Within PET-MAD-S 1.6 (machine-learned potential), a (111) slab of fluorite-type barium chloride (16.7-Å-thick slab) is found to have a surface energy per unit area of 0.23 J/m2.

Within LDA (VWN), a (110) slab of tetragonal RuCoAl2 (No. 123) (6.2-Å-thick slab) (remark: doubtful: it includes the strain energy of another functional's geometry) is found to have a surface energy per unit area of 2.61 J/m2.